Computed values

| compound | symmetry | case | functional | remark | result |
|---|---|---|---|---|---|
| decomposition of surface-bound HCOOH to surface-bound COOH and H on Ru(0001) with 9.8 coadsorbed CO per nm² | - | 1.02 nm² cell | RPBE//rev-vdW-DF2 | not checked against measurements | reaction energy (each species adsorbed separately) 0.31 eV |
| 4H-SiC | P63mc | C on Si's site next to S on C's site, 4H polytype, charge 0, Cs symmetry, atom: the defect's C, with 3 C as neighbours | RPBE at r2SCAN's lattice | - | single-atom (Einstein) wavenumber (stiffest axis, with all other atoms held) 754 cm-1 |
| mono-H-terminated Si(110), one H per top-layer Si | - | etch step I(g) → I (on its neighbour Si), with the surface's Si-Si parted (the first reaction of I• near the Si-Si chain bond of (*Si)(*SiH)2SiI), 1.25 nm² cell | transition-state theory on HSE06-D3(BJ)//r2SCAN+rVV10 with a CCSD(T) cluster correction | this method missed its lab check on barriers; a barrierless path may exist; another bond may react more easily; semilocal DFT tends to lower or remove radicals' barriers | log10 of the rate constant of crossing the barrier in s⁻¹ (from the adsorbed state, 25 °C) 7.0; log10 of the rate constant of crossing the barrier in s⁻¹ (from the adsorbed state, 250 °C) 9.6; log10 of the rate constant of crossing the barrier in s⁻¹ (from the adsorbed state, 600 °C) 10.9 |
| gaseous AlCl2(AsH3) | - | name: (arsine)dichloroaluminium | ωB97X-D3(BJ) | - | Al-Cl distance (center to ligand) 2.137 Å; Al-As distance 2.588 Å; smallest As-Al-Cl angle 94 degrees; largest As-Al-Cl angle 95 degrees; Cl-Al-Cl angle 115 degrees |
| wurtzite CuI, 180° domain wall, (31-40) wall plane | - | an IDB* with a kink every 3½ cells, whose step moves those kinks, at -3% biaxial strain across the polar axis | r2SCAN+rVV10 | this method missed its lab check | expansion across the wall -12 pm |
| a-Ta2O5 (4.7 OH/nm²) | - | reaction [C2H3O2]* + MoCl5 → Cl* + [C2H3O2]MoCl4* at a full inhibitor layer of acetic acid (bound by AcOH + OH* → C2H3O2* + H2O; 3.9 per nm²), 1.27 nm² cell, gas at 10 Pa | transition-state theory on HSE06-D3(BJ)//r2SCAN+rVV10 | not checked against measurements; from a constrained structure, not a true saddle; in the adsorbed product the ligand only bridges to the surface; one patch of a glass that a learned potential made; other bonds change too; the slab has a lower form; with estimated vibrations | log10 of the reverse rate constant in s⁻¹ (400 °C) 8.1 |
| (0001)-oriented α-Al2O3 with its surface hydroxylated to 15.3 bridging OH per nm² | - | surface O atom (bonded to H and 2 Al, and to Zr of the adsorbate; level with the adsorbate-free surface's top heavy atom) beside the adsorbed product of the step O-H* + O-ZrCl3* → (O)2ZrCl2* + HCl (earlier: ZrCl4 binds at O-H and loses Cl as HCl), coverage 0.73 per nm² | r2SCAN+rVV10 | the product may have lower forms | bond length O-H 0.97 Å; shortest bond length O-Al 1.82 Å; longest bond length O-Al 1.93 Å; bond length O-Zr (to the adsorbate) 2.54 Å |
| substitutional N on the O site in amorphous Ga-Zn-O (Ga:Zn = 1:1) | - | at an O site originally bonded to Ga at 1.83 Å, Zn at 1.97 Å, Zn at 2.07 Å, Zn at 2.31 Å | r2SCAN | a learned potential made the glass; not checked against measurements, and a related check on crystals missed; the RPA puts such levels lower in energy; one site in one model | transition level below conduction band (+1/-1) 1.04 eV |
| bare Cu(111) | - | reaction Ru(EtCp)2 → Ru(EtCp)* + EtCp* (Ru(EtCp)2 = bis(ethylcyclopentadienyl)ruthenium) at a full inhibitor layer of acetic acid (bound by AcOH → C2H3O2* + ½ H2; 6.7 per nm²), less one molecule per cell,, 1.48 nm² cell, gas at 10 Pa | transition-state theory on rev-vdW-DF2//r2SCAN+rVV10 | not checked against measurements; an unconfirmed saddle; the inhibitors move aside, over an unknown barrier; with estimated vibrations | log10 of the rate constant of the reaction from the adsorbed state in s⁻¹ (250 °C) -20.7 |
| Cu native-oxide surrogate, Cu2O(100) with 5.6 bridging OH per square nanometer | - | reaction O-H* + HfCp2Me2 → O-Hf(C5H5)2Me* + CH4 (HfCp2Me2 = bis(cyclopentadienyl)dimethylhafnium), 1.43 nm² cell | HSE06-D3(BJ)//r2SCAN+rVV10 | r2SCAN+rVV10 missed its lab check on barriers | activation barrier (from the adsorbed state) 0.50 eV; transition-state energy (relative to the separated reactants) -0.61 eV |
| β-Ga2O3 (space group C2/m) doped with 3.2×10²¹ cm⁻³ Ti (8.33% substitution on the Ga sublattice) | - | periodic array of neutral dopants, site beside 6 O, at the undoped r2SCAN lattice | r2SCAN | not checked against measurements | mean linear lattice strain if the cell were freed 0.399 %; lattice strain along a if the cell were freed 0.183 %; lattice strain along b if the cell were freed 0.716 %; lattice strain normal to a and b if the cell were freed 0.297 %; linear lattice strain per dopant density 1.26 Å³; calculated change in the band gap from the dopants' lattice strain alone -0.093 eV |
| densified amorphous SiO2 | - | one H2O molecule, at one cell's lowest site, centred 1.6 Å from the nearest atom of the undisturbed glass, closest contact H to O 1.64 Å, at rest | r2SCAN+rVV10 | the glass is a bond-switching model | Bader charge of the molecule -0.03 e; longest bond length in the molecule 0.996 Å; largest displacement of an atom of the glass 1.01 Å; strain energy of the glass 1.69 eV |
| aqueous-phase scission of the silicon–germanium bond in SiH2(GeH3)-GeH3 (a molecular model for SiGe) by the OH⁻ ion | - | 3 further explicit waters, etchant at 1 mol/L, associative path | r2SCAN-D4/SMD//B3LYP-D4 | this method missed its lab check; ωB97M-V's barriers for Ge and SiGe are far above those from measured etch rates | Gibbs energy barrier at 25 °C (largest rise from the reactants or any minimum reached first) 51.5 kJ/mol; log10 of the Eyring rate per bond in s⁻¹ (25 °C, 1 mol/L of etchant) 3.8 |
| amorphous In-Ga oxide (In:Ga = 3:1) | - | O atom (bonded to 3 In; 2.54 Å from the defect) at interstitial H (charge +1; as a hydroxyl; nearest metals In at 2.6 Å, In at 2.7 Å, In at 2.8 Å, Ga at 2.9 Å and In at 3.5 Å) | r2SCAN | not checked against measurements; a learned potential made the glass; without the cell's charged background, about 0.2 eV higher per unit of positive charge; with the core hole its sign may differ | initial-state O 1s binding-energy shift (relative to its element's mean in the defect-free film) -0.01 eV; initial-state O 1s binding-energy shift (relative to the same atom without the defect) 0.16 eV |
| interstitial C at the asymmetric 61.9° grain boundary (1 -5 5)/(-7 -1 1) (Σ17) in fluorite CoSi2 | - | site ranked 56 of 107 from the most stable by a learned potential, 0.99 solute atoms per nm² | r2SCAN + Landauer transport | this method missed its lab check on pure metals' clean boundaries; may depend on the cell's size; may not be converged | specific resistance added to the clean boundary's 0.040 fΩ m²; specific resistance 3.00 fΩ m²; mean electron reflection probability (incident from the (1 -5 5) grain) 70.7 %; mean electron reflection probability (incident from the (-7 -1 1) grain) 70.4 %; Landauer conductance per area 0.2348 ×10¹⁵ S/m² |
| HfO2/SiO2/Si(001) | - | model's 7 O atoms bonded to four Hf in the amorphous HfO2 in a stack | PBEsol on HSE06 geometries | atoms' shifts narrowly missed their lab check; one small model of the interface; includes this model's interface dipole | mean initial-state O 1s binding-energy shift (relative to the mean line inside the amorphous SiO2 on the channel's upper face) 0.11 eV; lowest initial-state O 1s binding-energy shift (relative to the mean line inside the amorphous SiO2 on the channel's upper face) -0.25 eV; highest initial-state O 1s binding-energy shift (relative to the mean line inside the amorphous SiO2 on the channel's upper face) 0.58 eV |